We ran HSE06 hybrid DFT on interstitial F in a stack of orthorhombic Hf0.5Zr0.5O2 between TiN(111) electrodes (1.1 Å from the electrode's outer plane at interface 1, 6.3×10¹³ per cm²) (remark: one site in one model; the oxide holds a little charge at the Fermi level; run without spin; only its sign was checked against measurements) and found that its ΔΦ<sub>B</sub>,n (> 0 when the effective work function increases) is -0.01 eV. We ran HISS on O vacancy in the vicinity of the a-InGaZn<sub>4</sub>O<sub>7</sub>/a-Al<sub>2</sub>O<sub>3</sub> interface (0.1 Å deep in the a-Al<sub>2</sub>O<sub>3</sub> layer measured from interface 1, bonded to 2 Al and 2 Zn) (remark: one site in one model; a nearby site is lower; a lower state of another sort isn't counted; not converged with the cell's size; a lower structure may be missing; the same calculation in HSE06 missed its lab check) and found that its defect level (+2/0) above E<sub>V</sub> of a-InGaZn<sub>4</sub>O<sub>7</sub> is 3.31 eV. When the reaction [C8H17S]* + HfCp(NMe2)3 → NMe2* + [C8H17S]Hf(C5H5)(NMe2)2 (HfCp(NMe2)3 = (cyclopentadienyl)tris(dimethylamido)hafnium) at a full inhibitor layer of 1-octanethiol (bound by OctSH → C8H17S* + ½ H2; 6.1 per nm²) on Cu(111) (clean surface) (at a gas pressure of 10 Pa, in a 1.48 nm² simulation cell) is calculated with transition-state theory on rev-vdW-DF2//r2SCAN+rVV10 (remark: not checked against measurements; a surface atom is drawn up, over an unknown barrier; an inhibitor lifts off the surface, over an unknown barrier; from a constrained structure, not a true saddle; with estimated vibrations), the Arrhenius parameter E<sub>a</sub> for the rate constant from the adsorbed state at 250 °C is 4.51 eV, the log10 k<sub>fwd</sub> (k<sub>fwd</sub> in s⁻¹, adsorbed reactant) at 250 °C is -30.7 and the log10 of the reaction probability per surface collision at 250 °C is -46.5. We ran LAK on r2SCAN geometries on an O atom (bonded to 2 In and 2 Zn at 1.91 to 2.32 Å) in amorphous multicomponent oxide with In, Ga and Zn cations in a mole ratio of 5:1:6 (quenched sample no. 4, free of defects) (remark: such values missed their lab check; a learned potential made the glass; the sign means little, as η is near 1) and found that its nuclear quadrupole coupling constant C_Q of ¹⁷O is -2.22 MHz. We ran ωB97M-V/SMD//B3LYP-D4 on the first transition state in the aqueous cleavage of the Ge-Si bond of Ge(SiH3)(OH)2-SiH3 (a cluster model of SiGe) by water (helped by F⁻) (3 further explicit waters, etchant at 1 mol/L, associative path; at this point: Ge-O forms and 3 H transfers) and found that its Wiberg bond order (WBO) of the germanium–silicon bond to the leaving group is 0.94, its IAO charge on the central Ge atom is 0.85 e, its net atomic charge of the leaving Si from IAO population analysis is 0.41 e and its Wiberg bond index of the forming Ge–O bond is 0.09. When Pt2CdZn in P4/mmm is calculated with r2SCAN + Boltzmann transport (remark: this method missed its lab check), the electrical resistivity due to phonon scattering at 373 K, current along a is 4.91 uOhm cm, the electrical resistivity due to phonon scattering at 373 K, current along c is 3.43 uOhm cm and the phonon-limited electrical resistivity at 373 K, averaged over directions is 4.29 uOhm cm. When S on the W site at the coincidence interface between tetragonal WSi<sub>2</sub>(110) and Ta-terminated TaN(0001) in the WC structure (one impurity atom per 0.71 nm², near-coincidence match of 4:9 surface cells, in-plane rotation 0.2°, misfit accommodated by straining TaN 3.1% and 2.3%) is calculated with r2SCAN meta-GGA (remark: not checked against measurements; an idealized interface, with no sites tried inside the TaN; the solute relaxes over 1 Å off that site), the min E<sub>seg</sub> vs. substitutional solute in bulk WSi<sub>2</sub> (E<sub>seg</sub> < 0: segregation favored) is -3.45 eV. We ran rev-vdW-DF2//r2SCAN+rVV10 on the reaction N-H* + AlMe3 → N-AlMe2* + CH4 (first ligand exchange) on β-phase Si<sub>3</sub>N<sub>4</sub>(0001) with surface group densities of 6.0 nm⁻² (NH<sub>2</sub>) and 6.0 nm⁻² (NH) (1.50 nm² supercell) (remark: not checked against measurements) and found that its reactant adsorption energy (negative if bound) is -1.30 eV, its energy change on going from the separated reactants to the separated products is -1.29 eV, its best-site reaction energy including product desorption, from separated reactants to separated products (best of the sites found) is -1.57 eV, its ΔE<sub>rxn</sub> from the separated reactants to the adsorbed products, prior to desorption is -1.40 eV and its desorption energy of the gas-phase product is 0.11 eV. We ran ωB97M-V//ωB97X-D3(BJ) on gaseous AlHF (name: fluorohydridoaluminium) and found that its aluminum 3s content of the orbital vacated by vertical electron removal is 38 %, its aluminum 3p content of the orbital vacated by vertical electron removal is 34 %, its hydrogen 1s content of the orbital vacated by vertical electron removal is 16 %, its fluorine 2p content of the orbital vacated by vertical electron removal is 5 %, its hole-orbital weight outside the occupied free-atom shells (vertical ionization) is 7 % and its √⟨r²⟩ of the orbital emptied upon vertical ionization is 1.7 angstrom. We ran ωB97X-D3(BJ) on gaseous VCl3(NMe2)⁻ (triplet, anion of: trichloro(dimethylamido)vanadium) and found that its Hirshfeld charge on V is 0.27 e, its min. signed Hirshfeld charge on one Cl atom is -0.35 e, its most positive chlorine Hirshfeld atomic charge is -0.34 e, its Hirshfeld (stockholder) charge on the dimethylamido moiety is -0.23 e, its Hirshfeld spin population on the V atom is 1.83 and its minimum Hirshfeld spin population on any Cl atom is 0.04. When an O atom (bonded to 4 In; 2.99 Å from the defect) at interstitial H (charge -1; as H on metal; nearest metals In at 1.8 Å, In at 1.9 Å, Ga at 2.8 Å, In at 3.4 Å and Ga at 3.5 Å) in amorphous In-Ga-Zn oxide (In:Ga:Zn = 2:1:1) is calculated with r2SCAN meta-GGA (remark: such values missed their lab check; a learned potential made the glass; usually not the lowest form at this charge; the sign means little, as η is near 1), the nuclear quadrupole coupling constant C_Q of ¹⁷O is 2.02 MHz and the asymmetry parameter η of the electric field gradient tensor is 0.92. When the gas-phase dissociative electron attachment e⁻ + YMe2(OH) → YMe2⁻ + OH is calculated with ωB97M-V//ωB97X-D3(BJ) (remark: not checked against measurements), the thermodynamic threshold (T = 0 K) is 4.60 eV. When the aqueous oxidation of the Si-Si bond of SiH2(OH)-Si(SiH3)2GeH3 (a cluster model of SiGe) by HO2⁻ (3 further explicit waters, etchant at 1 mol/L, multistep oxidation) is calculated with r2SCAN-D4/SMD//B3LYP-D4 (remark: this method missed its lab check), the Gibbs free energy barrier at 25 °C (largest rise from the reactants or any preceding minimum) is 30.0 kJ mol⁻¹ and the log10 of the Eyring rate constant per bond (s⁻¹) at 25 °C and 1 M etchant is 7.5. When Al substituting for Si at the coincidence interface of C54 TiSi2(001) with Si-terminated 3C-SiC(111) (solute density one per 0.59 nm², 3:7 coincidence cell, 10.7° rotation, SiC strained by 1.6% and 1%, cell setting with a shortest and c longest) is calculated with DFT (PBEsol) (remark: the same calculation in r2SCAN missed its lab check; an idealized interface, with no sites tried inside the SiC; includes a transfer of charge that parted faces wouldn't have), the Rice-Wang change in work of separation per solute atom, solute on the SiC fracture surface (negative if embrittling) is -0.46 eV. When a slab model of the cubic HfO<sub>2</sub> (111) surface (Fm-3m, free-standing, 5 cation layers) (at -1.5% biaxial strain, bare, held to its symmetry) is calculated with r2SCAN+rVV10 (remark: the same calculation in HSE06 missed its lab check; keeps its phase only while its symmetry is held; the k-mesh can miss a band edge), the ionisation energy from the bulk band edge (mean of both faces) is 7.33 eV. When the gas-phase dissociative ionization e⁻ + SbEt3 → SbEt2 + C2H5⁺ + 2 e⁻ is calculated with B2GP-PLYP-D3(BJ)//ωB97X-D3(BJ) (remark: not checked against measurements), the thermodynamic threshold (T = 0 K) is 10.41 eV. We ran ωB97M-V/SMD//B3LYP-D4 on the aqueous cleavage of the Si-C bond of Si(OH)3-CH=CH2 (a cluster model of a low-k film, as made or after a plasma) by OH⁻ (3 additional explicit water molecules, 1 M etchant, associative mechanism) (remark: this method missed its lab check) and found that its relative Gibbs energy of the pre-reactive complex (25 °C, separated reactants as zero) is -7.5 kJ mol⁻¹, its Gibbs free energy change at 25 °C from the separated reactants to transition state 1 (Si-O bond-forming step) is 47.7 kJ mol⁻¹, its ΔG(INT) vs. separated reactants (adduct, 25 °C) is 27.1 kJ mol⁻¹, its ΔG of TS2 vs. separated reactants (Si–C cleavage + H transfer, 25 °C) is 99.2 kJ mol⁻¹ and its product-complex free energy at 25 °C, referenced to the free reactants is -99.7 kJ mol⁻¹. When gaseous Te(CF3)2⁺ (doublet, cation of: bis(trifluoromethyl)tellurium) is calculated with ωB97X-D3(BJ), the distance from the tellurium centre to a ligand carbon atom is 2.229 angstrom and the θ_C-Te-C is 93 degrees. We ran scalar-relativistic ωB97M-V on an isolated neutral Rb–Rh atom pair (energies in the center-of-mass system, classical scattering by the repulsive branch of the lowest state identified) (remark: not checked against measurements) and found that its transport cross section at 100 eV is 4.59 Å², its transport cross section at 300 eV is 3.01 Å², its transport cross section at 1000 eV is 1.70 Å² and its transport cross section at 3000 eV is 0.885 Å². We ran TASK on interstitial H near the interface of amorphous SiO2 on amorphous InGaZnO4 (model 2) (0.1 Å into the amorphous InGaZnO4 from interface 1, bonded to 1 O at charge +1, bonded to 1 In + 1 Zn at charge -1) (remark: one site in one model; the glass itself may hold the carrier; the same calculation in HSE06 missed its lab check) and found that its defect level (+1/-1) above E<sub>V</sub> of a-InGaZnO<sub>4</sub> is 2.33 eV. When MoCl<sub>5</sub> on an initially clean (100) surface of TiN (coverage 0.86 × 10¹⁴ cm⁻², molecular state) is calculated with vdW-DF2 (remark: the same calculation in r2SCAN+rVV10 missed its lab check), the energy of adsorption, negative when adsorption is favorable is -5.15 eV. When a pseudomorphic Pt film on Pd(111) is calculated with rev-vdW-DF2 (remark: the same calculation in r2SCAN+rVV10 missed its lab check on wetting), the differential formation energy per atom of monolayer 1, unstrained bulk metal reference (wetting if negative) is -0.02 eV, the ΔE<sub>f</sub> (ML 2) per atom vs. unstrained bulk metal is 0.04 eV, the ΔE<sub>f</sub> (ML 3) per atom vs. unstrained bulk metal is -0.01 eV, the Δγ for the first monolayer, bulk-metal reference is -0.04 J m-2 and the energy per film atom to move the first monolayer from on top of the substrate to just below its top layer is -0.02 eV. When the gas-phase reaction P(iBu)Cl2 → PCl2 + iBu is calculated with a collision-limit estimate on CCSD(T)//PBE0-D3(BJ) (remark: not checked against measurements), the upper limit of log10 k∞ (k∞ in s⁻¹) at 200 °C is -11.9, the upper limit of log10 k∞ (k∞ in s⁻¹) at 300 °C is -6.3 and the upper limit of log10 k∞ (k∞ in s⁻¹) at 400 °C is -2.4. We ran r2SCAN+rVV10 on a free-standing (101) slab of polar orthorhombic (Pca21) Hf<sub>0.5</sub>Zr<sub>0.5</sub>O<sub>2</sub> with 8 cation layers (c-axis polarization, alternating hafnium and zirconium planes, H<sub>2</sub>O uptake of 2 per 37 Å² per side) (remark: not checked against measurements; it may have no barrier to the lower form; sensitive to the arrangement of H; only metastable; the k-mesh can miss a band edge) and found that its bulk-based EA of the positively polarized surface is 0.40 eV and its χ (bulk CBM, P⁻ surface) is 3.39 eV.